Formula  Symmetry  System  Method  Remark  Result
TiPbCSn  P3m1  at 4 GPa  MACE-MPA-0 (machine-learned potential)  -  cell volume per atom 20 Å3/atom
Zr2V2WRe  C2/m  -  GGA-PBEsol  without LO-TO splitting  highest phonon wavenumber at q = 0 (without LO–TO splitting) 340 cm^-1
MnSe  I-4m2  -  WC  -  largest on-site spin moment 3.904 μ_B
ordered SnSe1.5S0.5  R-3m  -  r²SCAN  -  length of lattice vector a 7.591 Å; length of lattice vector c 19.00 Å; mass density 5.321 g/cm3; mean nearest-neighbor separation 2.667 Å